LaSc$_2$Mg$_3$ (P4/mmm, no. 123) by PET-OMat-S (machine-learned potential) (remark: doubtful: it relaxed to a cell whose proportions differ from the given one's by over 8%) → mean atomic volume 25.8 Å³/atom